Formula	Case	Functional	Net spin moment of the cell [μB]	Largest spin moment on one atom [μB]
thortveitite-type indium germanate	boron substitutional on germanium, 1 in 6	r2SCAN+D3(BJ)-ATM	1	0.400